Calculations on Co3O2F4 (space group C2/m) with r2SCAN yield a calculated density of 4.98 g/cm³, an energy above the convex hull of competing phases of 43 meV/atom and a cohesive energy per atom of 4.43 eV per atom.